Simulation summary

Calculations on antimony-doped TiO$_2$ in the anatase (I41/amd) structure (Sb on 1.56% of Ti sites, 4.6×10²⁰ Sb atoms per cm³) (non-SOC calculation, ordered array of neutral impurities, host at its undoped r2SCAN lattice constants) with LAK on r2SCAN geometries (remark: not checked against measurements) yield a band velocity relative to the undoped band's (corrected for the array's band folding, at the Fermi surface) of 0.98, a spectral weight kept by the unfolded band (at the Fermi surface) of 97 %, a share of the band on Sb (at the Fermi surface) of 0.0 % and a share of the band on the replaced atom before doping (at the Fermi surface) of 1.5 %.
Calculations on interstitial O next to a vacancy of Sc in ScAl in Pm-3m with r²SCAN (remark: not checked against measurements) yield a formation energy relative to that of O's most stable site (extreme Sc-rich limit, where a native defect costs no energy) of 1.20 eV, a formation energy relative to that of O's most stable site (extreme Al-rich limit, where a native defect costs no energy) of 0.16 eV and a formation energy relative to that of O's most stable site (chemical potentials midway between their two extremes) of 0.63 eV.
Calculations on initially unpassivated gold (111) surface with oxygen adsorbed to an areal density of 6.9 atoms/nm² (0.87 nm² surface cell) with r2SCAN+rVV10 (remark: a rebuilt layer, which a real surface needn't reach) yield a mean Bader charge before the modification (surface Au bonded to 1 O of the added atoms) of -0.03 e, a mean Bader charge after the modification (surface Au bonded to 1 O of the added atoms) of 0.25 e, a mean length of the intact back bonds to Au before the modification (surface Au bonded to 1 O of the added atoms) of 2.907 Å and a mean length of the intact back bonds to Au after the modification (surface Au bonded to 1 O of the added atoms) of 2.912 Å.
Calculations on the reaction Ir(MeCp)* → Ir* + (MeCp)* on Ir(100) with harmonic transition-state theory on rev-vdW-DF2 (remark: this method missed its lab check on barriers) yield a log10 of the forward rate constant in s⁻¹ (200 °C) of -2.7, a log10 of the forward rate constant in s⁻¹ (300 °C) of -0.2, a log10 of the forward rate constant in s⁻¹ (400 °C) of 1.6 and a log10 of the backward rate constant in s⁻¹ (300 °C, per site at unit coverages) of -0.3.
With r2SCAN+rVV10, we obtain for a free-standing (-111) film of 6 cation layers cut from monoclinic (P21/c) Hf0.5Zr0.5O2 (Hf and Zr in alternate planes, with 2 H2O taken up on each face, doped with 2 N for O and 1 O vacancy per 44 Å² cell, dopants in the middle layers) (remark: not checked against measurements; sensitive to the arrangement of H; its sign can depend on which middle layer the dopants took) a change on doping in the vacuum-level step (face with the higher vacuum level before doping minus face with the lower vacuum level before doping) of 0.26 eV.
With r²SCAN, we obtain for an interstitial F atom in CZr in No. 225 (energetically most favorable site, F dislodges C and takes its place, 6 Zr and 1 C around F, host C moved off regular sites) (remark: rough, from a coarse k-mesh) a relaxation volume of 10.0 Å³.
Calculations on Re on In's site in In3AlAs4 in P-43m (an ordered alloy, with the pure elements as reservoirs) with r2SCAN+rVV10 with HSE06 band edges (remark: not checked against measurements) yield a formation energy with Fermi level in mid gap of 3.26 eV and a most stable charge with Fermi level in mid gap of 1 e.
With finite-field PBEsol, we obtain for those unreacted O-H bonds that were held in place (3 per cell) around the step O-AlCl2* + H2O → O-AlCl(OH)* + HCl (earlier: AlCl3 monomer binds at O-H and loses Cl as HCl) on amorphous InGaZnO$_4$ with 6.9 OH/nm² (cell area 1.2 nm²) (remark: not checked against measurements; one small patch, and a learned potential made the glass; the product may have lower forms; each bond is taken as a local mode) a summed infrared intensity of their stretches (after the step, field normal to the surface) of 46 km/mol.